DFT results

Experiment gives CdS0.6Te0.4 (alloy) an optical gap of 1.54 eV (film, direct allowed transition, Tauc plot). AM05 predicts that Cd5S3Te2 (R3m) has a calculated band gap of 0.00 eV.